* PdIn [Pm-3m]: SevenNet-l3i5 (machine-learned potential) (remark: without LO-TO splitting) top optical phonon 124 cm⁻¹
* BaCu2Si2N [I4/mmm, no. 139]: PBEsol (remark: without LO-TO splitting) top optical phonon 943 cm⁻¹
* VCoSi [F-43m], +0.8% biaxial strain in the (001) plane: LDA (remark: without LO-TO splitting) top optical phonon 380 cm⁻¹
* RbKCa2P2 [P4mm], on the lattice of RbKCa2As2: PET-OMat-S (machine-learned potential) (remark: without LO-TO splitting) top optical phonon 224 cm⁻¹
* Ag2HgHfSTe3 [Cm, no. 8]: PBEsol (remark: without LO-TO splitting) top optical phonon 353 cm⁻¹
* PbCdSn2Se4 [C2/m, no. 12], +3% biaxial strain in the (010) plane, other dimensions held: r2SCAN (remark: without LO-TO splitting) top optical phonon 153 cm⁻¹
* Ba2SH2 [P-3m1, no. 164], at 1.5 GPa: r²SCAN+D3(BJ) (remark: without LO-TO splitting) top optical phonon 800 cm⁻¹
* Mg2LaHgP3 [P6_3/mmc, no. 194]: PBEsol (remark: doubtful: differences from other cells or methods may come from unequal k-meshes, smearings or other settings; without LO-TO splitting) top optical phonon 365 cm⁻¹
* Au5Ni [P4/mmm, no. 123]: r2SCAN (remark: without LO-TO splitting) top optical phonon 211 cm⁻¹
* ZnGa3Al4 [Imm2, no. 44]: PBEsol (remark: without LO-TO splitting) top optical phonon 335 cm⁻¹
* ZnSiSb2 [I-42d], +0.5% biaxial strain in the (100) plane: SevenNet-0+D3(BJ) (machine-learned potential) (remark: without LO-TO splitting) top optical phonon 321 cm⁻¹
* CaRuIrAs2 [I-4m2, no. 119]: PBEsol (remark: without LO-TO splitting) top optical phonon 259 cm⁻¹
* Pb2GeSi7 [R3m]: PBEsol (remark: without LO-TO splitting) top optical phonon 461 cm⁻¹
* NbNiCuAl [F-43m, no. 216]: LDA (remark: without LO-TO splitting) top optical phonon 296 cm⁻¹
* In5Sb3S3 [Pmm2, no. 25]: r2SCAN (remark: without LO-TO splitting) top optical phonon 365 cm⁻¹
* D03 Fe3Ga [Fm-3m], at 6 GPa: HSE06 (remark: without LO-TO splitting) top optical phonon 290 cm⁻¹
* NaIrTe2 [P6_3/mmc, no. 194], +1.5% biaxial strain in the (0001) plane, other dimensions held: HSE06 (remark: without LO-TO splitting) top optical phonon 182 cm⁻¹
* BaPtCdSn2 [Imm2]: r2SCAN (remark: without LO-TO splitting) top optical phonon 166 cm⁻¹
* Tl2SbBi [I-42d]: PBEsol (remark: without LO-TO splitting) top optical phonon 141 cm⁻¹
* AgAlSnS4 [I-4], -0.8% biaxial strain in the (001) plane: PBEsol (remark: without LO-TO splitting) top optical phonon 439 cm⁻¹
* SrCu2O2 [I4_1/amd, no. 141], +2% uniaxial strain along [001], other dimensions held: r²SCAN+D4 (remark: without LO-TO splitting) top optical phonon 590 cm⁻¹
* Pb2Ge3C [Cm, no. 8], at 6 GPa: MACE-MPA-0 (machine-learned potential) (remark: without LO-TO splitting) top optical phonon 582 cm⁻¹
* BaFeO3 [Pm-3m, no. 221], -1.5% biaxial strain in the (001) plane: PBEsol (remark: without LO-TO splitting) top optical phonon 474 cm⁻¹
* CrMn2Ni [P4/mmm, no. 123]: PBEsol (remark: doubtful; without LO-TO splitting) top optical phonon 292 cm⁻¹